First-principles data

HISS+SOC predicts that Hg$_{3}$Zn$_{3}$S$_{2}$Se$_{4}$ (P3m1) has a calculated widest gap near the Fermi level of 0.866 eV and a calculated gap between filled and empty levels of 0.866 eV.
optB86b-vdW gives a vanadium dopant on a Sn site in Ti$_{3}$Sn (Pm-3m) (substitution level 1/8) (remark: doubtful: it includes the strain energy of another functional's geometry) a substitution energy of 1.2 eV.
HSE06 hybrid DFT predicts that the (001) surface of BiAsS3 (Pnma) (6.5 Å film) has a surface energy of 0.2 J/m².
HSE06 hybrid DFT predicts that Sb$_{Hg}$ in CsLiHgTe$_{2}$ (I-4m2) (substitution level 1/5) (remark: doubtful: it includes the strain energy of another functional's geometry) has a substitution energy of 1.8 eV.
DFT-LDA gives PdTl$_{2}$Br$_{2}$Cl$_{4}$ (I4/mmm) a calculated smallest direct gap of 0.791 eV.
PET-MAD-S 1.6 (machine-learned potential) gives Ca$_{3}$Pd$_{2}$Au (P4/mmm) a bulk modulus of 59 GPa.
HSE12 predicts that the (010) surface of Ba2Se3 (Cmc21) (17.6 Å film) has an electron affinity of 2.2 eV.
DFT-LDA predicts that CaNi$_{4}$Si$_{6}$ (I-42m) (remark: doubtful: it includes the strain energy of another functional's geometry) has a formation energy of -0.4 eV per atom.
r2SCAN meta-GGA predicts that V$_{3}$Al (010) (Cmmm) (8.5-Å-thick slab) has a density of states within about 0.2 eV of the Fermi level of 0.927 states/eV per atom.
r2SCAN+rVV10 gives the (001) surface of CaGaAl2 (Pnma) (16.9 Å film) (remark: doubtful) a density of states within about 0.2 eV of the Fermi level of 0.325 states/eV per atom.
PET-OMat-S (machine-learned potential) gives Ag$_{As}$ in Cu$_{3}$AsSe$_{4}$ (I-42m) (substitution level 1/4) a substitution energy of 0.6 eV.
HSE06 hybrid DFT gives CuAgAu$_{2}$Ga$_{4}$O$_{8}$ (C2/m) a density of 8.569 g/cm³, a mean distance to the nearest neighbour of 1.985 Å, a lattice constant a of 10.36 Å, a lattice constant b of 6.010 Å, a lattice constant c of 6.964 Å and a β of the conventional cell of 119.6 °.
HSEsol predicts that O$_{i}^{0}$ in Ni$_{4}$CuIn (F-43m) (cell size N$_{atoms}$ = 24) (remark: not the ground state; doubtful) has a density of states within about 0.4 eV of the Fermi level of 0.539 states/eV per atom.
optPBE-vdW gives P$_{S}$ in Ag$_{2}$HgGeSTe$_{3}$ (Cm) (substitution level 1/4) (remark: doubtful: it includes the strain energy of another functional's geometry) a substitution energy of 1.2 eV.
TASK predicts that TiTa$_{2}$ (110) (I4/mmm) (7.0-Å-thick slab) has a density of states within about 0.2 eV of the Fermi level of 1.476 states/eV per atom.
DFT (PBEsol) predicts that Sc$_{3}$CuAl$_{2}$ (101) (P4/mmm) (12.3-Å-thick slab) has a density of states within about 0.2 eV of the Fermi level of 0.692 states/eV per atom.
r2SCAN meta-GGA predicts that W$_{Zr}$ (next to 6 N) in HfZr$_{3}$CN$_{3}$ (P4mm) (substitution level 1/12) has a substitution energy of 4.2 eV.
HSE06 hybrid DFT predicts that a film, in (010) orientation, of Ca$_{2}$Pt$_{2}$Cd (~9 Å thick, outermost Pt replaced by Pd) (remark: doubtful) has a work function of 3.2 eV.
r2SCAN meta-GGA predicts that ScCu$_{3}$Ag$_{2}$ (R3m) has a volume of 15 Å³ per atom.
rev-vdW-DF2 gives Al2SeSCl2 (Pm) a shear modulus (Hill average) of 13.89 GPa, a Young's modulus (Hill average) of 35.28 GPa, an energy of mixing from AlSCl and AlSeCl in the P3m1 structure of 2.891 meV/atom and a Poisson's ratio (Hill average) of 0.270.
r2SCAN meta-GGA gives Pd$_{Au}^{0}$ (site 2 of 3) in PdAu$_{3}$ (Pmm2) (cell size N$_{atoms}$ = 32) a mean outward shift of the defect site's first shell of neighbours of -0.018 Å and a largest shift of a host atom of 0.028 Å.
N12 predicts that Ga$_{Nb}$ in LaNbO$_{4}$ (I4$_{1}$/a) (substitution level 1/8) (remark: doubtful: it includes the strain energy of another functional's geometry) has a substitution energy of 7.7 eV.
HSE06 hybrid DFT gives Y2CuAs2 (P63/mmc) a density of states within about 0.4 eV of the Fermi level of 0.276 states/eV per atom.
optB88-vdW gives HfGaAl (001) (P4/nmm) (20.9-Å-thick slab) a density of states within about 0.2 eV of the Fermi level of 0.487 states/eV per atom.
r2SCAN meta-GGA predicts that a neutral Si vacancy (next to 4 Co, 2 Ni and 2 Si) in Co2Ni2GeSi3 (Pm) (32-atom cell) has a density of states within about 0.4 eV of the Fermi level of 0.401 states/eV per atom.
r2SCAN meta-GGA predicts that CaNiSiGe$_{2}$ (100) (I4mm) (8.4-Å-thick slab) has a density of states within about 0.2 eV of the Fermi level of 0.426 states/eV per atom.
r2SCAN meta-GGA predicts that Au$_{Pd}$ (4-fold site) in Y$_{2}$Pd$_{3}$ZnSi$_{4}$ (P-4m2) (substitution level 1/12) has a lattice constant a of 4.090 Å, a lattice constant c of 10.25 Å, a mean distance from the doped site to its 4 nearest neighbours of 2.554 Å and a change in volume per atom of 0.555 %.
r2SCAN+rVV10 predicts that As substituting for O (site 1 of 4) in Sr3Sn2O7 (Cmcm) (1 in 28) has a net spin moment of the cell of 1 μB and a largest spin moment on one atom of 0.435 μB.
PET-OMAD-S (machine-learned potential) predicts that ordered BaSi$_{1.25}$Ge$_{0.75}$ (R3) has a formation energy of -0.4 eV per atom.
DFT (PBEsol) gives S$_{O}$ (site 1 of 2) in NaLa$_{2}$TaO$_{6}$ (R3) (substitution level 1/24) a substitution energy of 3.3 eV.
RS-DDH predicts that Zr$_{i}^{0}$ in Hf$_{4}$ZrS$_{2}$Se$_{8}$ (P3m1) (cell size N$_{atoms}$ = 45) (remark: doubtful: the moment doesn't fit the electron count, so bands are partly filled on this k-mesh) has a net spin moment of the cell of 1 μB and a largest spin moment on one atom of 0.196 μB.
r2SCAN meta-GGA predicts that Ba$_{2}$Sr$_{2}$PbTe$_{5}$ (Amm2) has a volume of 40 Å³ per atom.